First-principles data

Crystal  Symmetry  Theory  Spin Hall conductivity in r2SCAN with the spin along its own flow [ħ/e S/cm]  Spin Hall conductivity in r2SCAN [ħ/e S/cm]
HgGe2Bi2  I4/mmm  r2SCAN, intrinsic part, bands filled at 300 K  9  42